ordered Hf₀.₅Zr₀.₅O₂ (Pc, #7), Si_{Hf}–F_{O} center, polar orthorhombic phase, Hf and Zr in alternate (001) planes, charge 0, spin 1/2, on the O site with 2 Hf and 1 Zr at a mean 2.11 Å, about C1 symmetry, nucleus: Hf with 7 O at 2.03 to 2.26 Å, 3.39 Å from the atom with the most spin by HSE (remark: this charge is never the stable one; the isotropic part lacks core polarization) -> ¹⁷⁷Hf principal hyperfine coupling constant (smallest in magnitude) 14.6 MHz, hafnium-177 hyperfine interaction tensor eigenvalue with the middle absolute value 14.9 MHz, ¹⁷⁷Hf principal hyperfine coupling constant (largest in magnitude) 17.9 MHz